| formula | space group | case | method | remark | result |
|---|---|---|---|---|---|
| hexagonal La3NbBi5 intermetallic | P6_3/mcm, #193 | - | PBEsol | - | E_f -0.73 eV atom⁻¹ |
| MgSnP2O8 | C2/m | Ge substituting for P, 1 in 6 | HSE12s | - | theoretical energy gap between occupied and unoccupied states 3.131 eV; total spin magnetic moment of the cell 1 μ_B; largest local spin magnetic moment μ_spin 0.786 μ_B |
| triclinic Cu3Na3P2S6Se2 | P1, #1 | - | PBEsol+D3 | doubtful: it includes the strain energy of another functional's geometry | E_f -0.60 eV atom⁻¹ |
| Ru2NiAl3 | P4/mmm | (101) surface, 8.4 Å film | SG4 | doubtful: it includes the strain energy of another functional's geometry | specific surface energy 2.86 J/m2 |
| Pt2NiAgAl6 | P3m1 | - | r2SCAN | - | N(E) within ~0.2 eV of EF 0.187 states/eV per atom |
| orthorhombic AsAu4Ge3Sr2 | C222, #21 | Pb(Ge) defect (4-fold site), on 1 of 9 sublattice sites | HSE06 | - | N(E) within ~0.4 eV of EF 0.320 states/eV per atom |
| trigonal Hf6NO | P-31c, #163 | S(N) defect, on 1 of 4 sublattice sites | PBEsol | - | N(E) within ~0.4 eV of EF 0.563 states/eV per atom |
| Sr6Ga5N | R-3c | In substituting for Ga (3-fold site), 1 in 10 | PET-OMat-S (machine-learned potential) | - | ΔE_sub 0.01 eV |
| triclinic mercury thallium sulfide HgTl4S2 (100) | P-1, #2 | 7.8 Å slab | HISS+SOC | - | theoretical minimum direct band gap 1.583 eV |
| monoclinic SrZn2Sn2 intermetallic | P2_1/m, #11 | - | PBEsol+D3(BJ) | - | N(E) within ~0.2 eV of EF 0.249 states/eV per atom |
| Mg2Cd3S4Se | Imm2 | P substituting for S (site 2 of 4), 1 in 20 | vdW-DF-cx | doubtful: it includes the strain energy of another functional's geometry | ΔE_sub 2.78 eV |
| orthorhombic tungsten phosphide WP2 | Cmc2_1, #36 | Li(W) defect, on 1 of 12 sublattice sites | HSE12s | - | N(E) within ~0.4 eV of EF 0.153 states/eV per atom |